Within RPA@r2SCAN, hexagonal SrHOCl (space group P63mc) is found to have a formation energy from the elements of -2.4 eV atom⁻¹.
Within HSE, MgMoF6 (space group R-3) is found to have a formation energy from the elements of -3.0 eV atom⁻¹.
ScTaIr2 (space group Pm) was studied in SG4, where its formation energy from the elements equals -0.7 eV atom⁻¹.
Within LDA, chalcopyrite CuGaS2 (space group I-42d) is found to have a formation energy from the elements of -0.7 eV atom⁻¹.
cubic Bi3GaO (space group Pm-3m) was studied in HSE, where its formation energy from the elements equals 0.1 eV atom⁻¹.
Tl2SCl6 (space group Fm-3m) was studied in PET-OMAD-S (machine-learned potential), where its formation energy from the elements equals -0.6 eV atom⁻¹.
MgFeO4 (space group Pnc2) was studied in GGA-PBEsol, where its formation energy from the elements equals -1.4 eV atom⁻¹.
tetragonal ScZrCoZn (space group P4mm) was studied in HSE, where its formation energy from the elements equals -0.4 eV atom⁻¹.
Within r²SCAN, hexagonal Ti4AuAsC2 (space group P-6m2) is found to have a formation energy from the elements of -0.9 eV atom⁻¹.
orthorhombic LuInO3 (space group Imma) was studied in MACE-MPA-0 (machine-learned potential), where its formation energy from the elements equals -2.6 eV atom⁻¹.
SrYAgS3 (space group Cmcm) was studied in PET-OMat-S (machine-learned potential), where its formation energy from the elements equals -1.6 eV atom⁻¹.
orthorhombic Cu2CdTiS2Se2 (space group Fmm2) was studied in r²SCAN, where its formation energy from the elements equals -0.8 eV atom⁻¹.
Within vdW-DF2, orthorhombic La4PtIn3 (space group Pmm2) is found to have a formation energy from the elements of -0.6 eV atom⁻¹.
Fe7Ga (space group I4/mmm) was studied in r²SCAN, where its formation energy from the elements equals -0.1 eV atom⁻¹.
Experiment gives FeAl2 (P-1) a formation enthalpy of -81.59 kJ/mol (298 K). Within RPA@r2SCAN, orthorhombic FeAl2 (space group Fddd) is found to have a formation energy from the elements of -0.3 eV atom⁻¹.
Within LAK, trigonal NaGeO6I (space group P312) is found to have a formation energy from the elements of -1.3 eV atom⁻¹.